With SCAN, we obtain for alpha-CuGaO<sub>2</sub> (remark: doubtful) a hole mass (harmonic mean over directions) of 1.560 m_e. With r²SCAN, we obtain for MgCdZnS<sub>3</sub> (space group P3m1, trigonal) a hole mass (harmonic mean over directions) of 0.515 m_e. Calculations on CaIn<sub>2</sub>Se<sub>4</sub> (space group Aem2, orthorhombic) with GGA-PBE (remark: doubtful) yield a hole mass (harmonic mean over directions) of 0.952 m_e. With PBE+D3(BJ), we obtain for Zn<sub>2</sub>SnSiO<sub>6</sub> (space group R3, rhombohedral) (+2.4% (0001) biaxial strain) a hole mass (harmonic mean over directions) of 2.714 m_e. With PBE+D3(BJ), we obtain for Hf<sub>2</sub>ZrS<sub>6</sub> (space group P-3m1, trigonal) a hole mass (harmonic mean over directions) of 0.636 m_e. With GGA-PBE, we obtain for Mg<sub>2</sub>BeZnTe<sub>4</sub> (space group R3m, rhombohedral) a hole mass (harmonic mean over directions) of 0.340 m_e. With GGA-PBE, we obtain for Cu<sub>2</sub>PbZrS<sub>4</sub> (space group Pm, monoclinic) (remark: doubtful: the gap is so narrow that the bands may be inverted) a hole mass (harmonic mean over directions) of 0.603 m_e. With mBJ, we obtain for LaBiGa2O6 (space group P4/mmm) (at 12 GPa) (remark: doubtful) a hole mass (harmonic mean over directions) of 1.367 m_e. With GGA-PBE, we obtain for Pb<sub>2</sub>TiHfO<sub>6</sub> (space group P4/mmm, tetragonal) (8 GPa) a hole mass (harmonic mean over directions) of 0.400 m_e. With revPBE+D3(BJ), we obtain for InGaN2 (space group Cm) (-1.5% uniaxial strain along [001]) a hole mass (harmonic mean over directions) of 0.214 m_e. Calculations on Pb<sub>2</sub>SnTiO<sub>6</sub> (space group Pmm2, orthorhombic) with GGA-PBE yield a hole mass (harmonic mean over directions) of 0.572 m_e. Calculations on NaAuBr2 (space group R-3m) (on the lattice of AgAuBr2) with GGA-PBEsol (remark: doubtful) yield a hole mass (harmonic mean over directions) of 0.984 m_e. With GGA-PBE, we obtain for Cu<sub>2</sub>ScAlO<sub>4</sub> (space group C2/m, monoclinic) (-1% axial strain in the [010] direction) (remark: doubtful) a hole mass (harmonic mean over directions) of 1.227 m_e. Calculations on Na<sub>2</sub>TaNbO<sub>6</sub> (space group R3, rhombohedral) (+0.75% (0001) biaxial strain) with GGA-PBE (remark: doubtful) yield a hole mass (harmonic mean over directions) of 2.733 m_e. Calculations on KCu2BN2 (space group I4/mmm) with r²SCAN yield a hole mass (harmonic mean over directions) of 1.264 m_e. With optB86b-vdW, we obtain for KCaLuH<sub>6</sub> (space group P-6m2, hexagonal) a hole mass (harmonic mean over directions) of 0.815 m_e.